Simulation summary

We ran transition-state theory on ωB97M-V//r2SCAN+rVV10 on butanethiol adsorbed on hydroxylated monoclinic HfO2(-111), with 2.3 terminal OH and 2.3 bridging OH per nm² (1.31 nm² cell, gas at 10 Pa) (remark: not checked against measurements) and found that its log10 θeq of the intact molecule at 250 °C, neglecting reactions is -2.4. When bis(cyclopentadienyl)cobalt adsorbed on a full inhibitor layer of aniline (bound by aniline → C6H6N* + ½ H2; 1.9 per nm²), less one molecule per cell, on bare Ru(0001) (1.57 nm² cell, gas at 10 Pa) is calculated with transition-state theory on optB88-vdW//r2SCAN+rVV10 (remark: not checked against measurements; with estimated vibrations), the log10 θeq of the intact molecule at 250 °C, neglecting reactions is -1.2. We ran transition-state theory on rev-vdW-DF2//r2SCAN+rVV10 on TiCl4 adsorbed on a full inhibitor layer of acetylacetone (enol) (bound by Hacac + OH* → C5H7O2* + H2O; 2.0 per nm²) on amorphous TiO2 with 4.1 OH per nm² (1.46 nm² cell, gas at 10 Pa) (remark: not checked against measurements; one patch of a glass that a learned potential made; with estimated vibrations) and found that its log10 θeq of the intact molecule at 250 °C, neglecting reactions is -4.5. When tetrakis(dimethylamido)hafnium adsorbed on a full inhibitor layer of butanal (bound by butanal → C4H7O* + ½ H2; 6.1 per nm²) on bare Co(0001) (1.47 nm² cell, gas at 10 Pa) is calculated with transition-state theory on optB88-vdW//r2SCAN+rVV10 (remark: not checked against measurements; with estimated vibrations), the log10 θeq of the intact molecule at 250 °C, neglecting reactions is -8.6. When Mo(C6H6)2 adsorbed on TiN(111) capped by 1 ML O in the next-layer N positions, with one in three O bearing H (in-plane cell area 0.93 nm², pressure of the gas 10 Pa) is calculated with transition-state theory on optB88-vdW//r2SCAN+rVV10 (remark: not checked against measurements; a structure isn't fully relaxed), the log10 θeq of the intact molecule at 250 °C, neglecting reactions is -3.0. We ran transition-state theory on r2SCAN+rVV10 on MoOCl4 adsorbed on clean c-TaN(100), distorted (in-plane cell area 1.54 nm², pressure of the gas 10 Pa) (remark: not checked against measurements; a bond of the adsorbed molecule is much longer than in the gas; a structure isn't fully relaxed; the ideal slab's distortion is peculiar to this cell) and found that its log10 θeq of the intact molecule at 250 °C, neglecting reactions is 0.0. When Si2H6 adsorbed on dimerized Ge(100)-(2×1) surface saturated with one H atom per dimer atom (in-plane cell area 1.28 nm², pressure of the gas 10 Pa) is calculated with transition-state theory on optB88-vdW//r2SCAN+rVV10 (remark: not checked against measurements), the log10 θeq of the intact molecule at 250 °C, neglecting reactions is -7.7. When (cyclopentadienyl)tris(dimethylamido)hafnium adsorbed on a full inhibitor layer of 1-octanethiol (bound by OctSH → C8H17S* + ½ H2; 6.1 per nm²), less one molecule per cell, on bare W(110) (1.48 nm² cell, gas at 10 Pa) is calculated with transition-state theory on r2SCAN+rVV10 (remark: not checked against measurements; with estimated vibrations), the log10 θeq of the intact molecule at 250 °C, neglecting reactions is -10.4. We ran transition-state theory on optB88-vdW//r2SCAN+rVV10 on HfCl4 adsorbed on a full inhibitor layer of phenol (bound by phenol + OH* → C6H5O* + H2O; 4.1 per nm²), less one molecule per cell, on amorphous SiO2 film surface with an areal OH density of 4.1/nm² (in-plane cell area 1.45 nm², pressure of the gas 10 Pa) (remark: not checked against measurements; one patch of a glass that a learned potential made; the slab has a lower form; with estimated vibrations) and found that its log10 θeq of the intact molecule at 250 °C, neglecting reactions is -6.2. We ran transition-state theory on optB88-vdW//r2SCAN+rVV10 on tris(dimethylamino)silane adsorbed on a full inhibitor layer of aniline (bound by aniline → C6H6N* + ½ H2; 5.4 per nm²), less one molecule per cell, on clean Cu(111) surface (in-plane cell area 1.48 nm², pressure of the gas 10 Pa) (remark: not checked against measurements; with estimated vibrations) and found that its log10 θeq of the intact molecule at 250 °C, neglecting reactions is -8.1. When MoO2Cl2 adsorbed on a full inhibitor layer of acetic acid (bound by AcOH + OH* → C2H3O2* + H2O; 4.1 per nm²), less one molecule per cell, on Mo native oxide, modeled as a-MoO3 with 4.1 OH/nm² (in-plane cell area 1.46 nm², pressure of the gas 10 Pa) is calculated with transition-state theory on r2SCAN+rVV10 (remark: not checked against measurements; a structure isn't fully relaxed; one patch of a glass that a learned potential made; the reference layer relaxed to a lower form; with estimated vibrations), the log10 θeq of the intact molecule at 400 °C, neglecting reactions is -9.3. When MoO2Cl2 adsorbed on a full inhibitor layer of butylphosphonic acid (bound by BuPO3H2 + OH* → PC4H10O3* + H2O; 1.4 per nm²), less one molecule per cell, on amorphous WO3 with 4.1 OH per nm² (a model of tungsten's native oxide) (1.46 nm² cell, gas at 10 Pa) is calculated with transition-state theory on HSE06-D3(BJ)//r2SCAN+rVV10 (remark: not checked against measurements; one patch of a glass that a learned potential made; with estimated vibrations), the log10 θeq of the intact molecule at 400 °C, neglecting reactions is -6.9. When H2 adsorbed on a full inhibitor layer of butanoic acid (bound by nPrCOOH + OH* → C4H7O2* + H2O; 4.5 per nm²) on amorphous Al2O3 film surface with an areal OH density of 7.2/nm² (in-plane cell area 1.11 nm², pressure of the gas 10 Pa) is calculated with transition-state theory on HSE06-D3(BJ)//r2SCAN+rVV10 (remark: r2SCAN+rVV10 missed its lab check on layers' densities and losses; one patch of a glass that a learned potential made; the reference surface relaxed to a lower form; the slab has a lower form), the log10 θeq of the intact molecule at 250 °C, neglecting reactions is -8.5. We ran transition-state theory on rev-vdW-DF2//r2SCAN+rVV10 on MoO2Cl2 adsorbed on a full inhibitor layer of butanethiol (bound by BuSH + OH* → C4H9S* + H2O; 5.5 per nm²), less one molecule per cell, on hydroxylated w-ZnO(0001) with 5.6 bridging OH nm⁻² (in-plane cell area 1.44 nm², pressure of the gas 10 Pa) (remark: not checked against measurements; it binds more strongly between the inhibitors; rates may be too high at low temperature; the polar slab has an unscreened field; with estimated vibrations) and found that its log10 θeq of the intact molecule at 400 °C, neglecting reactions is -11.0. We ran transition-state theory on rev-vdW-DF2//r2SCAN+rVV10 on H2 adsorbed on a full inhibitor layer of ethanol (bound by EtOH → C2H5O* + H*; 5.1 per nm²) on pristine C54-TiSi2(001) (in-plane cell area 1.57 nm², pressure of the gas 10 Pa) (remark: r2SCAN+rVV10 missed its lab check on layers' densities and losses; the reference surface relaxed to a lower form; the slab has a lower form) and found that its log10 θeq of the intact molecule at 250 °C, neglecting reactions is -6.3. We ran transition-state theory on r2SCAN+rVV10 on tetrakis(ethylmethylamido)hafnium adsorbed on (0001) face of beta-Si3N4 with a mixed termination of 6.0 Cl and 6.0 NH per square nanometre (in-plane cell area 1.50 nm², pressure of the gas 10 Pa) (remark: not checked against measurements) and found that its log10 θeq of the intact molecule at 250 °C, neglecting reactions is -9.2. When MoCl5 adsorbed on a full inhibitor layer of (dimethylamino)trimethylsilane (bound by SiMe3(NMe2) + H* → SiC3H9* + C2H7N; 3.3 per nm²), less one molecule per cell, on Si0.5Ge0.5(100), with OH on each dimer's Si and H on its Ge, on alternate sides of the row (1.22 nm² cell, gas at 10 Pa) is calculated with transition-state theory on optB88-vdW//r2SCAN+rVV10 (remark: not checked against measurements; an electron may have moved between the precursor and the surface; one random arrangement of the alloy; with estimated vibrations), the log10 θeq of the intact molecule at 400 °C, neglecting reactions is -3.6. When MoCl5 adsorbed on a full inhibitor layer of 1-hexene (bound by BuCHCH2 → BuCHCH2*; 3.3 per nm²) on bare Mo(110) (1.54 nm² cell, gas at 10 Pa) is calculated with transition-state theory on r2SCAN+rVV10 (remark: not checked against measurements; the adsorbed precursor has a lower state, perhaps behind a barrier; with estimated vibrations), the log10 θeq of the intact molecule at 400 °C, neglecting reactions is 0.0. We ran transition-state theory on optB88-vdW//r2SCAN+rVV10 on MoO2Cl2 adsorbed on a full inhibitor layer of butanethiol (bound by BuSH → C4H9S* + ½ H2; 5.7 per nm²), less one molecule per cell, on clean Ir(111) surface (in-plane cell area 1.59 nm², pressure of the gas 10 Pa) (remark: not checked against measurements; the adsorbed precursor is ionized, so this holds only at about one per cell; with estimated vibrations) and found that its log10 θeq of the intact molecule at 400 °C, neglecting reactions is -5.0. When tricarbonyl(2,3-dimethylbutadiene)ruthenium adsorbed on amorphous InGaZnO4 film surface with an areal OH density of 6.9/nm² (in-plane cell area 1.16 nm², pressure of the gas 10 Pa) is calculated with transition-state theory on ωB97M-V//r2SCAN+rVV10 (remark: not checked against measurements; one patch of a glass that a learned potential made; the slab has a lower form), the log10 θeq of the intact molecule at 250 °C, neglecting reactions is -6.0. When H2 adsorbed on AlN(0001), with NH2 on three in four of the top Al atoms and NH3 on the rest, carrying the product of Mo(C6H6)2 → Mo(C6H6)* + C6H6 (1.00 nm² cell, gas at 10 Pa) is calculated with transition-state theory on HSE06-D3(BJ)//r2SCAN+rVV10 (remark: not checked against measurements; its electronic state is in doubt; the polar slab has an unscreened field; the precursor's own reaction is doubtful), the log10 θeq of the intact molecule at 250 °C, neglecting reactions is -6.3. When H2 adsorbed on amorphous Ta2O5 with 4.7 OH per nm², carrying the product of O-H* + Mo(NMe2)4 → O-Mo(NMe2)3* + HNMe2 (with further changes of bonds) (in-plane cell area 1.27 nm², pressure of the gas 10 Pa) is calculated with transition-state theory on HSE06-D3(BJ)//r2SCAN+rVV10 (remark: not checked against measurements; one patch of a glass that a learned potential made; the precursor's own reaction is doubtful; the slab has a lower form), the log10 θeq of the intact molecule at 250 °C, neglecting reactions is -7.5. We ran transition-state theory on optB88-vdW//r2SCAN+rVV10 on tricarbonyl(trimethylenemethane)ruthenium adsorbed on a full inhibitor layer of butanethiol (bound by BuSH + OH* → C4H9S* + H2O; 5.7 per nm²), less one molecule per cell, on model of the native oxide film on cobalt, wurtzite CoO(0001) with bridging OH at a surface density of 5.7 nm⁻² (in-plane cell area 1.40 nm², pressure of the gas 10 Pa) (remark: not checked against measurements; this method nearly closes the oxide's gap; with estimated vibrations) and found that its log10 θeq of the intact molecule at 250 °C, neglecting reactions is -8.1.